Simulation summary

r2SCAN+rVV10 predicts that MoOCl4 adsorbed on bare CoSi2(111), ending in a Si-Co-Si trilayer (coverage 0.91 per nm², intact) (remark: partly dissociated, with a bond stretched by over 18%; at best metastable, as a reacted form is lower in r2SCAN+rVV10) has a q_ads (Bader, net) of -2.17 e, an adsorption-induced work function change of 0.28 eV and an absolute net spin population of the adsorbate from Hirshfeld analysis of 1.94 μ_B.
r2SCAN+rVV10 gives SiMe3Cl adsorbed on Ge(110), with one H on each top Ge atom (0.74 intact molecules per nm²) a q_ads (Bader, net) of -0.01 e and a ΔE_vac on adsorption of -0.26 eV.
r2SCAN+rVV10 gives Si2Cl6 adsorbed on chlorinated rutile TiO2(110), with 2.6 terminal Cl and 2.6 bridging Cl per nm² (coverage 0.87 per nm², intact) (remark: some Bader basins are ill defined) a q_ads (Bader, net) of 0.02 e.
rev-vdW-DF2 gives SiH3 adsorbed on Si-terminated RhSi(011) (MnP type, axes b < a < c) carrying 20.2 preadsorbed Rh per nm² (slab cell with a surface area of 1.58 nm²) a total net Bader charge summed over the adsorbate atoms of 0.52 e, a work function change upon adsorption, ΔΦ of -0.05 eV and a highest adsorbate normal-mode frequency (harmonic approximation) of 2116 cm^-1.
r2SCAN+rVV10 gives SiH2(NHtBu)2 adsorbed on Si(110), with one H on each top Si atom (0.60 intact molecules per nm²) a q_ads (Bader, net) of -0.01 e and a ΔE_vac on adsorption of -0.12 eV.
rev-vdW-DF2 gives O* on Rh(211) in the presence of 1.7 adsorbed MeCp per nm² (slab cell with a surface area of 1.78 nm²) (remark: the layer has a lower arrangement that the search missed) a total net Bader charge summed over the adsorbate atoms of -0.79 e, a work function change upon adsorption, ΔΦ of 0.04 eV and a highest adsorbate normal-mode frequency (harmonic approximation) of 462 cm^-1.
rev-vdW-DF2 gives CHCHCHC adsorbed on Al/Cu-terminated η2-CuAl(001) (axes b < c < a) a total net Bader charge summed over the adsorbate atoms of -2.21 e, an adsorption-induced work function shift Δφ for a surface area of 1.23 nm² per adsorbate of 0.03 eV and a highest adsorbate normal-mode frequency (harmonic approximation) of 3058 cm^-1.
rev-vdW-DF2 predicts that CH3NC(CH2)N on the Al-terminated (100) surface of NiAl has a total net Bader charge summed over the adsorbate atoms of -2.41 e, an adsorption-induced work function shift Δφ for a surface area of 1.0 nm² per adsorbate of -0.25 eV and a highest adsorbate normal-mode frequency (harmonic approximation) of 3069 cm^-1.
rev-vdW-DF2 predicts that SiHI2 adsorbate on the Co/Si-terminated CoSi(100) surface carrying 1.9 C2H5C5H4 per nm² (slab cell with a surface area of 1.56 nm²) has a total net Bader charge summed over the adsorbate atoms of -0.22 e, a work function change upon adsorption, ΔΦ of 0.45 eV and a highest adsorbate normal-mode frequency (harmonic approximation) of 2064 cm^-1.
rev-vdW-DF2 gives C2 on the (321) surface of molybdenum precovered with 18.9 oxygen atoms per nm² (slab cell with a surface area of 1.11 nm²) (remark: the surface itself rearranges; the layer rearranges into a higher form than its reference, and a lower one may exist; an adsorbed state may be short-lived; the layer has a lower arrangement that the search missed; may include a further rebuilding of the surface) a total net Bader charge summed over the adsorbate atoms of -1.37 e, a work function change upon adsorption, ΔΦ of -0.15 eV and a highest adsorbate normal-mode frequency (harmonic approximation) of 1388 cm^-1.
r2SCAN+rVV10 predicts that BF3 on unpassivated InP(110) (0.68 intact molecules per nm²) has a q_ads (Bader, net) of -0.37 e and a ΔE_vac on adsorption of 0.35 eV.
r2SCAN+rVV10 gives MgCp2 adsorbed on α-cristobalite SiO2(101) with 4.9 F per nm² (coverage 0.61 per nm², intact) a q_ads (Bader, net) of 0.03 e and a ΔE_vac on adsorption of -0.14 eV.